Calculations on the scandium–vacancy complex (ScZr–VO) in baddeleyite (zirconium dioxide) (charge +2, spin 1/2, on the O site with 3 Zr at a mean 2.09 Å, about C1 symmetry, nucleus: O with 1 Sc at 2.17 Å and 2 Zr at 2.22 to 2.36 Å, with the most spin) with PBEsol on HSE06 geometries yield a ¹⁷O isotropic hyperfine coupling constant of -21.9 MHz, a uniaxial hyperfine constant b of the oxygen-17 nucleus (A∥ = a + 2b) of -82.8 MHz, a quadrupolar coupling constant χ of oxygen-17 of -8.59 MHz and an atomic spin population (Voronoi partitioning) of 0.558 electrons. With DD-PBE0 on HSE06 geometries, we obtain for the gallium–vacancy complex (GaAl–VAl) in alpha-aluminum oxide (#167) (charge -1, spin 1, about C1 symmetry, nucleus: O with 4 Al at 1.86 to 2.04 Å, 9.21 Å from the atom with the most spin) a ¹⁷O isotropic hyperfine coupling constant of -9.45 MHz, a uniaxial hyperfine constant b of the oxygen-17 nucleus (A∥ = a + 2b) of -8.54 MHz, a quadrupolar coupling constant χ of oxygen-17 of -1.05 MHz and an atomic spin population (Voronoi partitioning) of 0.094 electrons. With PBEsol on HSE06 geometries, we obtain for the scandium–vacancy complex (ScHf–VO) in HfO2 (hafnia) (#29) (charge +2, spin 1/2, on the O site with 3 Hf at a mean 2.10 Å, about C1 symmetry, nucleus: O with 3 Hf at 2.10 to 2.14 Å, 2.59 Å from the atom with the most spin) (remark: the electron may be partly the host's own) a ¹⁷O isotropic hyperfine coupling constant of -4.49 MHz, a uniaxial hyperfine constant b of the oxygen-17 nucleus (A∥ = a + 2b) of -9.38 MHz, a quadrupolar coupling constant χ of oxygen-17 of 1.14 MHz and an atomic spin population (Voronoi partitioning) of 0.058 electrons. Calculations on the aluminum–nitrogen complex (AlHf–NO) in ordered Hf0.5Zr0.5O2 (#7) (polar orthorhombic phase, Hf and Zr in alternate (001) planes, charge -1, spin 1/2, on the O site with 2 Hf and 1 Zr at a mean 2.11 Å, about C1 symmetry, nucleus: O with 1 Hf at 2.02 Å and 2 Zr at 2.02 to 2.12 Å, 2.9 Å from the atom with the most spin) with PBEsol on HSE06 geometries (remark: this charge is never the stable one) yield a ¹⁷O isotropic hyperfine coupling constant of -5.72 MHz, a uniaxial hyperfine constant b of the oxygen-17 nucleus (A∥ = a + 2b) of -3.15 MHz, a quadrupolar coupling constant χ of oxygen-17 of -1.03 MHz and an atomic spin population (Voronoi partitioning) of 0.020 electrons.